{"compound": "an As dangling bond (backed by one Al, one Ga and one In) near the interface of Al2O3 on As-terminated In0.5Ga0.5As(001)", "system": "1.0 Å into the In0.5Ga0.5As from interface 2, the lower As-terminated (001) face of In0.5Ga0.5As against Al2O3, total charge 0, reaction: As-H + NH3 → As-NH2 + H2", "method": "HISS + transition-state theory with a kT/h prefactor", "remark": "one path at one site in one model; an end point may not be fully relaxed; more than one step, with one saddle converged; not checked against measurements", "log10 of the zero-point-corrected forward rate per second (at 125 °C)": -16.3, "log10 of the zero-point-corrected forward rate per second (at 400 °C)": -4.1}